Relaxed structures from a DFT study of Al on Si's site near the interface of SiO2 on the polar faces of Al0.25Ga0.75N

They can include metastable forms and reference structures, such as a clean host or a free molecule. Learned potentials proposed many of the starting structures, and made any amorphous part.

A periodic cell (Al21Ga59H6N75O73Si32, net moment 1 μB), relaxed in HSE06:
266
Lattice="11.4786 0 0 -0.4415 11.4701 0 0.8757 -0.6175 24.9292" pbc="T T T"
N 8.486 7.177 0.5
N 2.294 8.837 0.458
N 4.616 11.061 0.603
N 9.395 4.155 0.699
N 3.287 5.714 0.73
N 0.154 6.443 0.718
N 5.415 7.929 0.701
N 6.231 4.89 0.758
N 1.874 0.411 0.882
N 10.363 1.133 0.945
N 7.216 1.902 0.884
N 1.025 3.39 0.864
N 10.748 9.561 0.856
N 7.775 10.319 0.861
N 4.125 2.691 0.966
Ga 10.286 7.71 1.242
Ga 4.086 9.297 1.226
Ga 3.737 0.844 1.325
Ga 8.021 5.406 1.26
Ga 1.914 7.031 1.275
Ga 7.211 8.509 1.317
Al 1.045 10.061 1.289
Ga 6.785 0.082 1.363
Ga 9.003 2.392 1.419
Ga 2.779 3.971 1.434
Ga 11.146 4.697 1.351
Al 5.011 6.17 1.385
Al 9.479 10.853 1.446
Al 0.584 1.651 1.47
Ga 5.9 3.168 1.511
N 8.026 5.448 3.249
N 10.264 7.718 3.22
N 4.097 9.224 3.226
N 1.092 9.98 3.208
N 6.766 0.086 3.313
N 3.718 0.852 3.297
N 0.616 1.642 3.332
N 11.159 4.689 3.296
N 4.995 6.216 3.285
N 1.962 7.011 3.26
N 7.149 8.482 3.265
N 9.434 10.793 3.318
N 8.965 2.404 3.362
N 5.901 3.203 3.422
N 2.797 3.997 3.367
Ga 1.941 0.324 3.88
Ga 10.313 1.12 3.934
Ga 4.112 2.655 3.949
Ga 9.382 4.208 3.933
Al 6.309 4.975 3.924
Al 3.25 5.748 3.915
Ga 0.155 6.481 3.882
Ga 8.503 7.221 3.898
Al 5.412 7.986 3.871
Al 2.374 8.755 3.885
Ga 10.771 9.498 3.865
Ga 7.651 10.271 3.922
Ga 4.565 11.016 3.922
Ga 7.201 1.871 3.976
Ga 1.021 3.435 3.95
N 1.927 0.337 5.826
N 6.312 4.971 5.818
N 3.218 5.753 5.817
N 8.511 7.245 5.849
N 5.401 8.023 5.782
N 2.391 8.734 5.806
N 10.758 9.508 5.812
N 10.305 1.107 5.871
N 7.182 1.836 5.912
N 4.103 2.651 5.887
N 0.984 3.439 5.88
N 9.431 4.21 5.883
N 0.174 6.45 5.856
N 7.615 10.305 5.88
N 4.59 11.002 5.885
Al 1.916 6.982 6.429
Ga 1.042 10.021 6.447
Al 6.756 0.081 6.485
Ga 3.694 0.839 6.467
Ga 0.603 1.618 6.466
Ga 8.971 2.393 6.462
Ga 5.885 3.186 6.486
Ga 2.767 3.956 6.459
Al 11.177 4.693 6.455
Ga 8.065 5.465 6.512
Ga 4.996 6.243 6.501
Ga 10.29 7.74 6.463
Ga 7.16 8.503 6.497
Al 4.124 9.249 6.451
Ga 9.421 10.775 6.456
N 11.181 4.657 8.339
N 1.916 6.962 8.332
N 6.753 0.101 8.382
N 3.673 0.883 8.415
N 0.628 1.566 8.415
N 8.969 2.377 8.392
N 5.857 3.223 8.441
N 2.794 3.912 8.396
N 10.26 7.764 8.408
N 4.151 9.226 8.363
N 1.044 10.081 8.397
N 9.427 10.764 8.402
N 8.018 5.442 8.461
N 5.042 6.236 8.491
N 7.114 8.476 8.46
Al 4.107 2.674 8.933
Ga 0.105 6.458 8.938
Ga 2.352 8.767 8.943
Al 1.952 0.348 9.002
Ga 10.299 1.093 8.963
Ga 7.188 1.902 9.018
Ga 1.023 3.371 9.049
Ga 9.406 4.178 8.993
Ga 3.257 5.681 9.035
Ga 7.644 10.271 9.012
Ga 4.553 11.029 9.012
Al 6.305 4.948 9.133
Ga 8.496 7.236 9.102
Al 5.395 8 9.139
Ga 10.771 9.528 9.094
N 4.085 2.721 10.773
N 2.02 0.368 10.894
N 10.292 1.062 10.926
N 9.423 4.116 10.9
N 0.138 6.464 10.859
N 2.298 8.707 10.876
N 7.668 10.269 10.922
N 7.253 1.911 10.977
N 0.977 3.255 10.999
N 3.175 5.715 11.018
N 8.508 7.233 11.043
N 4.532 11.011 11.004
N 6.301 4.927 11.092
N 5.295 8.065 11.111
N 10.805 9.553 11.07
Al 1.851 6.961 11.176
Ga 3.781 0.976 11.408
Ga 6.784 0.099 11.524
Al 9.011 2.393 11.455
Ga 11.197 4.644 11.514
Al 0.588 1.446 11.566
Ga 5.809 3.084 11.589
Al 3.897 9.329 11.641
Ga 9.402 10.756 11.624
Ga 2.734 3.876 11.652
Ga 8.143 5.408 11.66
Ga 10.319 7.721 11.727
Ga 7.16 8.517 11.658
Ga 1.109 10.128 11.678
Ga 4.949 6.214 11.79
O 0.489 0.428 13.013
O 5.117 2.036 13.048
O 9.794 2.044 13.007
O 2.674 9.746 13.115
H 2.801 3.771 13.176
O 11.387 5.122 13.243
O 6.968 -0.029 13.293
H 10.482 7.814 13.255
O 8.696 5.167 13.364
O 7.306 8.852 13.444
O 5.007 6.068 13.617
O 9.043 10.833 13.649
Al 10.59 0.74 14.032
Si 7.446 10.345 14.009
Si 10.088 5.145 14.176
Si 5.235 2.307 14.653
O 3.348 7.745 14.656
Si 3.015 9.312 14.691
O 6.418 3.437 14.792
O 4.359 10.142 14.927
Si 4.195 6.393 14.968
O 10.143 3.821 15.101
O 3.765 2.755 15.158
O 3.048 5.275 15.246
O 10.133 6.428 15.196
O 6.909 10.457 15.544
O 5.655 1.059 15.58
O 10.893 1.372 15.576
O 1.187 3.345 15.669
Si 2.727 3.8 15.823
O 1.883 9.544 15.821
O 7.784 5.57 15.916
Si 5.386 10.955 15.865
Si 11.133 2.906 15.991
Si 7.144 4.067 16.099
O 5.104 6.588 16.338
Si 8.991 6.626 16.302
O 8.698 8.229 16.499
O 10.933 9.661 16.653
O 8.154 2.996 16.757
O 5.95 4.271 17.176
Si 0.98 9.399 17.171
O 3.005 3.823 17.393
Si 9.488 9.373 17.351
O 4.923 10.6 17.363
O 10.652 3.123 17.543
O 8.602 10.706 17.624
Si 5.62 5.773 17.677
O 9.496 6.163 17.767
O 1.084 7.946 17.927
Si 9.117 2.968 18.069
O 1.451 10.544 18.236
O 6.95 6.273 18.509
O 4.411 5.661 18.734
O 8.961 1.572 18.846
Si 3.155 4.632 18.757
Si 5.403 -0.433 18.917
Si 8.501 0.038 18.949
Si 8.455 5.761 18.94
O 9.894 8.903 18.85
O 1.852 5.559 18.996
O 4.509 0.908 19.127
O 8.609 4.149 19.075
O 6.928 -0.029 19.18
Si 1.399 7.081 19.29
Si 1.704 -0.362 19.757
O 3.413 3.446 19.811
O 4.48 9.751 19.802
O 2.113 1.189 19.954
O 2.624 7.838 20.017
Si 3.595 1.867 20.078
Si 9.973 9.836 20.182
O 11.214 10.859 20.182
O 8.931 6.48 20.3
O 11.598 6.901 20.291
O 8.682 10.783 20.258
Si 3.292 9.128 20.722
O 2.173 10.29 20.808
Si 10.202 7.127 21.068
O 10.05 8.719 21.325
O 4.334 1.897 21.511
O 5.791 -0.244 22.109
O 3.645 8.675 22.249
Si 5.238 1.167 22.607
O 10.105 6.471 22.579
O 5.358 4.213 23.234
O 6.147 8.64 23.184
O 11.475 4.286 23.303
O 1.571 7.31 23.257
O 10.205 1.923 23.396
O 6.424 1.951 23.389
O 8.779 4.106 23.401
O 2.759 4.704 23.357
O 7.399 6.261 23.41
O 1.544 0.874 23.526
Ga 6.018 10.379 23.542
O 8.203 -0.561 23.595
O 4.674 6.62 23.56
O 8.73 8.333 23.582
Si 2.708 8.381 23.56
O 4.123 0.656 23.746
Ga 7.016 3.723 23.736
Ga 1.197 5.572 23.692
Si 8.955 6.749 23.689
O 2.011 9.862 23.691
O 10.333 10.349 23.65
Si 10.207 3.465 23.811
Ga 11.277 0.593 23.893
Si 4.207 5.083 23.858
Si 6.149 7.238 23.854
Si 8.861 9.856 24.022
Si 2.716 -0.057 24.053
H 8.056 1.253 24.79
H 1.927 2.752 24.77
H 11.568 9.044 24.767
H 5.098 2.109 24.883

A periodic cell (Al21Ga59H6N75O73Si32, charge -1), relaxed in HSE06:
266
Lattice="11.4786 0 0 -0.4415 11.4701 0 0.8757 -0.6175 24.9292" pbc="T T T"
N 2.293 8.83 0.445
N 8.485 7.172 0.489
N 4.612 11.052 0.591
N 9.392 4.15 0.682
N 6.23 4.883 0.743
N 3.286 5.707 0.716
N 0.152 6.437 0.701
N 5.413 7.921 0.687
N 1.023 3.383 0.848
N 10.745 9.552 0.841
N 7.771 10.311 0.847
N 1.87 0.404 0.869
N 10.36 1.127 0.93
N 7.213 1.894 0.869
N 4.122 2.684 0.953
Ga 10.284 7.702 1.234
Ga 4.084 9.288 1.218
Ga 3.733 0.837 1.317
Ga 11.144 4.69 1.338
Ga 8.018 5.399 1.251
Ga 1.911 7.022 1.265
Ga 7.208 8.501 1.31
Al 1.042 10.053 1.279
Ga 6.781 0.075 1.354
Ga 8.999 2.386 1.407
Ga 2.777 3.964 1.425
Al 5.009 6.162 1.376
Al 9.476 10.845 1.431
Al 0.581 1.645 1.459
Ga 5.897 3.16 1.5
N 8.021 5.437 3.235
N 1.959 6.999 3.247
N 10.26 7.705 3.205
N 4.094 9.213 3.214
N 1.09 9.969 3.191
N 6.76 0.076 3.297
N 3.715 0.843 3.283
N 0.614 1.633 3.317
N 8.959 2.395 3.343
N 11.156 4.68 3.277
N 4.993 6.205 3.273
N 7.145 8.47 3.251
N 9.431 10.781 3.299
N 5.896 3.194 3.407
N 2.795 3.987 3.354
Ga 1.937 0.314 3.872
Ga 10.309 1.11 3.921
Ga 4.109 2.645 3.945
Ga 1.017 3.427 3.942
Ga 9.379 4.198 3.923
Al 6.307 4.963 3.92
Al 3.248 5.737 3.909
Ga 0.151 6.469 3.876
Ga 8.5 7.209 3.893
Al 5.41 7.974 3.865
Al 2.37 8.744 3.877
Ga 10.767 9.486 3.854
Ga 7.646 10.26 3.91
Ga 4.561 11.006 3.917
Ga 7.196 1.861 3.966
N 1.922 0.321 5.81
N 10.299 1.094 5.846
N 6.309 4.956 5.809
N 3.216 5.739 5.807
N 0.17 6.435 5.842
N 8.506 7.229 5.838
N 5.398 8.007 5.77
N 2.386 8.718 5.794
N 10.755 9.492 5.792
N 7.173 1.822 5.893
N 4.098 2.636 5.877
N 0.98 3.43 5.865
N 9.427 4.199 5.861
N 7.605 10.29 5.856
N 4.582 10.989 5.874
Al 1.911 6.965 6.423
Al 4.121 9.233 6.442
Ga 1.035 10.008 6.44
Ga 9.413 10.761 6.438
Al 6.753 0.067 6.478
Ga 3.684 0.826 6.467
Ga 0.595 1.607 6.457
Ga 8.965 2.38 6.451
Ga 5.882 3.17 6.49
Ga 2.762 3.942 6.46
Al 11.168 4.678 6.453
Ga 8.064 5.446 6.514
Ga 4.995 6.228 6.502
Ga 10.286 7.727 6.458
Ga 7.158 8.491 6.495
N 11.168 4.64 8.331
N 1.911 6.941 8.32
N 4.148 9.204 8.347
N 6.748 0.082 8.364
N 3.658 0.867 8.413
N 0.624 1.557 8.384
N 8.958 2.364 8.358
N 5.85 3.207 8.437
N 2.791 3.896 8.391
N 10.256 7.746 8.396
N 7.112 8.459 8.45
N 1.036 10.062 8.388
N 9.415 10.74 8.358
N 8.017 5.419 8.456
N 5.041 6.219 8.487
Al 4.103 2.659 8.94
Ga 0.096 6.437 8.939
Ga 2.35 8.744 8.925
Al 1.925 0.338 8.992
Ga 10.284 1.07 8.966
Ga 7.197 1.883 9.026
Ga 1.01 3.355 9.045
Ga 9.398 4.139 9.019
Ga 3.255 5.664 9.037
Ga 7.648 10.259 9.015
Ga 4.551 11.01 8.998
Al 6.307 4.929 9.141
Ga 8.492 7.214 9.1
Al 5.397 7.985 9.14
Ga 10.744 9.52 9.081
N 10.272 1.079 10.842
N 4.078 2.694 10.784
N 1.968 0.346 10.898
N 9.414 4.084 10.919
N 0.131 6.452 10.854
N 2.307 8.678 10.858
N 7.678 10.261 10.918
N 7.244 1.882 10.959
N 0.974 3.259 10.987
N 3.178 5.699 11.018
N 8.508 7.212 11.031
N 4.508 10.99 10.974
N 6.303 4.911 11.095
N 5.301 8.052 11.106
N 10.783 9.55 11.055
Al 1.845 6.934 11.176
Ga 3.74 0.937 11.351
Ga 6.777 0.086 11.513
Al 0.514 1.458 11.549
Ga 11.176 4.628 11.53
Al 9.027 2.332 11.572
Ga 5.826 3.056 11.595
Al 3.907 9.312 11.646
Ga 1.101 10.066 11.58
Ga 9.418 10.826 11.645
Ga 2.724 3.855 11.659
Ga 8.158 5.38 11.68
Ga 10.304 7.717 11.72
Ga 7.18 8.51 11.658
Ga 4.959 6.199 11.79
O 11.789 0.613 13.046
O 5.186 2.084 13.081
O 2.717 9.687 13.113
O 9.362 2.131 13.217
H 2.798 3.768 13.183
H 10.512 7.825 13.24
O 6.803 -0.213 13.268
O 11.406 5.131 13.251
O 8.73 5.27 13.39
O 7.358 8.782 13.451
O 5.004 6.084 13.62
O 8.973 10.871 13.626
Al 10.357 0.967 14.01
Si 7.426 10.297 13.985
Si 10.117 5.209 14.204
Si 5.292 2.341 14.677
O 3.388 7.757 14.742
Si 3.024 9.315 14.708
O 6.441 3.495 14.848
Si 4.22 6.388 14.991
O 4.315 10.201 14.99
O 3.809 2.756 15.185
O 10.217 3.989 15.246
O 10.146 6.536 15.188
O 3.069 5.272 15.259
O 6.914 10.428 15.533
O 5.734 1.09 15.594
O 10.828 1.443 15.598
O 1.23 3.325 15.724
Si 2.762 3.793 15.842
O 1.851 9.542 15.804
Si 5.417 10.98 15.866
Si 11.151 2.943 16.036
O 7.822 5.596 15.958
Si 7.2 4.086 16.144
Si 9.019 6.672 16.314
O 5.14 6.559 16.357
O 8.681 8.265 16.538
O 10.918 9.695 16.686
O 8.213 3.012 16.792
Si 0.97 9.419 17.164
O 6.027 4.274 17.254
O 3.074 3.839 17.41
Si 9.473 9.411 17.376
O 4.995 10.637 17.385
O 10.708 3.13 17.616
Si 5.664 5.779 17.71
O 8.585 10.741 17.669
O 9.536 6.21 17.781
O 1.079 7.968 17.93
Si 9.167 2.991 18.108
O 1.468 10.557 18.232
O 6.984 6.312 18.54
Si 3.191 4.656 18.767
O 4.452 5.679 18.769
Si 5.431 -0.398 18.931
O 8.98 1.607 18.91
Si 8.493 5.797 18.948
O 9.884 8.93 18.874
Si 8.512 0.077 19
O 1.883 5.585 18.985
O 4.518 0.934 19.125
O 8.652 4.188 19.099
O 6.94 0.02 19.257
Si 1.416 7.101 19.28
Si 1.718 -0.342 19.747
O 3.419 3.472 19.836
O 4.495 9.779 19.806
O 2.122 1.21 19.947
O 2.641 7.865 20.005
Si 3.603 1.89 20.076
Si 9.989 9.86 20.2
O 11.23 10.883 20.181
O 8.958 6.515 20.316
O 11.628 6.91 20.299
O 8.701 10.808 20.303
Si 3.305 9.152 20.715
O 2.185 10.313 20.805
Si 10.235 7.149 21.075
O 10.1 8.741 21.342
O 4.337 1.901 21.513
O 5.788 -0.248 22.107
O 3.65 8.685 22.243
Si 5.237 1.163 22.603
O 10.129 6.481 22.586
O 5.36 4.209 23.221
O 1.578 7.303 23.239
O 6.15 8.633 23.172
O 11.478 4.276 23.288
O 2.759 4.699 23.343
O 6.425 1.946 23.384
O 10.204 1.918 23.379
O 8.779 4.1 23.382
O 7.405 6.257 23.398
O 1.543 0.868 23.511
O 4.677 6.614 23.544
Si 2.709 8.379 23.548
Ga 6.014 10.37 23.536
O 8.199 -0.567 23.583
O 8.728 8.331 23.566
O 10.33 10.346 23.644
O 4.119 0.65 23.739
Ga 7.017 3.719 23.726
Ga 1.196 5.567 23.677
Si 8.96 6.748 23.679
O 2.003 9.856 23.68
Si 10.207 3.46 23.796
Si 4.207 5.078 23.845
Si 6.152 7.231 23.843
Ga 11.275 0.59 23.883
Si 2.712 -0.063 24.042
Si 8.857 9.852 24.011
H 8.05 1.245 24.775
H 1.926 2.745 24.755
H 11.568 9.033 24.752
H 5.095 2.102 24.871

A periodic cell (Al21Ga59H6N75O73Si32, charge -1), relaxed in HSE06:
266
Lattice="11.4786 0 0 -0.4415 11.4701 0 0.8757 -0.6175 24.9292" pbc="T T T"
N 2.27 8.835 0.434
N 8.461 7.18 0.492
N 4.585 11.053 0.578
N 9.365 4.156 0.668
N 6.207 4.889 0.732
N 3.264 5.713 0.701
N 0.127 6.442 0.682
N 5.392 7.923 0.675
N 0.999 3.39 0.834
N 10.72 9.556 0.825
N 7.742 10.312 0.829
N 1.84 0.407 0.859
N 10.333 1.134 0.917
N 7.183 1.9 0.855
N 4.095 2.692 0.946
Ga 7.993 5.404 1.244
Ga 10.26 7.705 1.222
Ga 4.06 9.289 1.208
Ga 6.754 0.08 1.337
Ga 3.707 0.843 1.301
Ga 11.118 4.696 1.32
Ga 1.887 7.026 1.25
Ga 7.18 8.505 1.302
Al 1.015 10.057 1.265
Al 0.554 1.653 1.444
Ga 8.97 2.392 1.389
Ga 2.751 3.973 1.414
Al 4.983 6.167 1.367
Al 9.448 10.849 1.41
Ga 5.87 3.167 1.49
N 7.987 5.442 3.224
N 1.929 7.005 3.23
N 10.229 7.708 3.189
N 7.109 8.475 3.24
N 4.062 9.219 3.2
N 1.059 9.974 3.174
N 6.724 0.085 3.279
N 3.685 0.852 3.268
N 0.583 1.643 3.301
N 8.924 2.404 3.324
N 2.766 3.997 3.341
N 11.124 4.688 3.259
N 4.96 6.211 3.264
N 9.395 10.786 3.277
N 5.863 3.203 3.396
Ga 10.735 9.49 3.828
Ga 1.907 0.321 3.851
Ga 10.273 1.118 3.891
Ga 7.16 1.869 3.95
Ga 4.077 2.655 3.937
Ga 0.988 3.44 3.923
Ga 9.348 4.206 3.907
Al 6.272 4.969 3.914
Al 3.214 5.745 3.904
Ga 0.123 6.475 3.862
Ga 8.466 7.214 3.875
Al 5.372 7.979 3.858
Al 2.337 8.749 3.862
Ga 7.606 10.267 3.887
Ga 4.526 11.012 3.905
N 1.887 0.331 5.786
N 10.255 1.102 5.814
N 0.949 3.448 5.842
N 9.393 4.21 5.845
N 6.269 4.961 5.804
N 3.175 5.751 5.803
N 0.14 6.443 5.827
N 8.462 7.233 5.816
N 5.349 8.013 5.763
N 2.347 8.727 5.776
N 10.715 9.492 5.761
N 7.55 10.295 5.83
N 7.133 1.831 5.876
N 4.063 2.65 5.871
N 4.54 10.996 5.864
Ga 0.556 1.624 6.405
Ga 8.925 2.391 6.425
Al 11.136 4.689 6.439
Al 1.876 6.984 6.426
Ga 10.244 7.725 6.429
Al 4.072 9.24 6.44
Ga 0.994 10.015 6.412
Ga 9.363 10.759 6.381
Al 6.708 0.081 6.463
Ga 3.646 0.839 6.455
Ga 5.848 3.175 6.492
Ga 2.727 3.955 6.46
Ga 8.025 5.452 6.501
Ga 4.952 6.233 6.502
Ga 7.113 8.493 6.472
N 0.572 1.584 8.318
N 8.924 2.377 8.332
N 11.139 4.653 8.315
N 1.872 6.977 8.328
N 4.085 9.214 8.35
N 9.344 10.725 8.289
N 6.697 0.106 8.352
N 3.614 0.886 8.401
N 5.826 3.208 8.446
N 2.757 3.914 8.395
N 7.977 5.42 8.443
N 10.203 7.731 8.358
N 7.057 8.453 8.424
N 0.973 10.082 8.351
N 4.994 6.221 8.487
Al 1.854 0.368 8.937
Ga 10.25 1.05 8.863
Al 4.074 2.679 8.941
Ga 0.06 6.45 8.928
Ga 7.186 1.892 9.043
Ga 0.971 3.356 9.034
Ga 9.37 4.151 8.995
Ga 2.276 8.792 8.972
Ga 10.677 9.511 9.005
Ga 7.579 10.258 8.963
Ga 4.502 11.017 8.985
Al 6.27 4.939 9.142
Ga 3.201 5.69 9.054
Ga 8.444 7.213 9.082
Al 5.341 7.991 9.129
N 10.224 0.988 10.717
N 1.864 0.437 10.805
N 4.07 2.703 10.797
N 11.565 6.474 10.839
N 9.404 4.093 10.9
N 2.177 8.785 10.922
N 10.649 9.52 10.946
N 7.557 10.25 10.867
N 7.295 1.895 11.006
N 0.935 3.268 10.973
N 3.117 5.74 11.042
N 8.45 7.2 11.019
N 4.446 11.006 10.965
N 6.273 4.922 11.098
N 5.244 8.055 11.083
Ga 3.631 0.931 11.228
Al 1.782 7.004 11.213
Ga 6.702 0.102 11.502
Al 9.153 2.323 11.504
Ga 11.169 4.65 11.519
Ga 9.296 10.773 11.492
Al 0.344 1.501 11.611
Ga 5.828 3.068 11.604
Ga 7.112 8.5 11.632
Ga 0.846 10.243 11.579
Ga 2.685 3.863 11.655
Ga 8.134 5.373 11.682
Ga 10.248 7.725 11.683
Al 3.851 9.311 11.682
Ga 4.917 6.218 11.794
O 0.47 0.131 12.883
O 10.297 2.145 12.879
O 5.308 2.163 13.13
H 2.775 3.742 13.18
O 11.438 5.176 13.232
H 10.453 7.859 13.205
O 2.995 9.447 13.244
O 6.779 -0.191 13.26
O 8.759 5.181 13.384
O 7.393 8.821 13.411
O 8.939 10.973 13.529
O 5.031 6.194 13.627
Al 10.638 0.753 13.93
Si 7.423 10.331 13.951
Si 10.157 5.171 14.193
Si 5.399 2.37 14.718
Si 3.175 9.278 14.849
O 6.532 3.536 14.921
Si 4.36 6.368 15.079
O 3.904 2.733 15.226
O 10.276 3.895 15.179
O 10.197 6.477 15.198
O 3.611 7.782 15.176
O 4.32 10.336 15.171
O 3.184 5.255 15.256
O 11.021 1.358 15.48
O 6.99 10.447 15.516
O 5.897 1.148 15.648
O 1.325 3.315 15.657
Si 2.853 3.787 15.838
O 1.867 9.524 15.8
Si 11.262 2.878 15.95
Si 5.527 11.039 15.943
O 7.952 5.51 16.061
Si 7.316 4.011 16.242
O 5.355 6.371 16.396
Si 9.117 6.625 16.367
O 8.742 8.21 16.578
O 10.939 9.693 16.721
O 8.343 2.901 16.804
Si 1.008 9.415 17.168
O 3.122 3.844 17.414
O 6.193 4.142 17.411
Si 9.505 9.37 17.425
O 10.843 3.016 17.537
O 5.223 10.692 17.483
O 8.581 10.674 17.741
Si 5.811 5.665 17.797
O 9.681 6.197 17.827
O 1.111 7.976 17.963
Si 9.325 2.904 18.102
O 1.516 10.565 18.219
O 7.124 6.221 18.621
Si 3.26 4.654 18.774
O 4.557 5.63 18.808
O 9.16 1.542 18.941
O 9.936 8.885 18.915
Si 5.544 -0.361 19.024
O 1.972 5.607 18.977
Si 8.65 5.73 18.986
Si 8.589 0.048 19.082
O 8.85 4.121 19.085
O 4.578 0.938 19.173
Si 1.494 7.111 19.299
O 7.029 0.106 19.414
Si 1.771 -0.343 19.733
O 3.449 3.47 19.843
O 4.591 9.789 19.848
O 2.151 1.216 19.925
O 2.727 7.885 19.999
Si 3.628 1.892 20.091
Si 10.067 9.818 20.236
O 11.292 10.855 20.182
O 9.091 6.436 20.364
O 11.738 6.884 20.353
O 8.774 10.755 20.37
Si 3.374 9.17 20.728
O 2.259 10.335 20.79
Si 10.342 7.114 21.126
O 10.207 8.705 21.378
O 4.318 1.916 21.546
O 5.765 -0.241 22.113
O 3.666 8.704 22.266
Si 5.223 1.168 22.622
O 10.186 6.477 22.648
O 5.346 4.208 23.21
O 1.577 7.303 23.219
O 6.161 8.63 23.156
O 11.48 4.248 23.28
O 2.745 4.708 23.325
O 6.413 1.947 23.398
O 10.172 1.916 23.368
O 8.766 4.106 23.362
O 7.408 6.261 23.389
O 1.522 0.872 23.496
O 4.674 6.613 23.527
O 8.732 8.334 23.538
Si 2.694 8.387 23.544
Ga 5.993 10.362 23.532
O 8.176 -0.564 23.57
O 10.307 10.355 23.635
O 4.101 0.647 23.749
Ga 7.004 3.727 23.719
Ga 1.176 5.568 23.661
Si 8.962 6.754 23.682
O 1.975 9.859 23.666
Si 10.189 3.459 23.782
Si 4.193 5.082 23.83
Si 6.148 7.229 23.829
Ga 11.254 0.597 23.87
Si 2.687 -0.062 24.033
Si 8.835 9.854 23.994
H 1.903 2.754 24.74
H 11.543 9.035 24.736
H 8.014 1.254 24.761
H 5.071 2.117 24.865
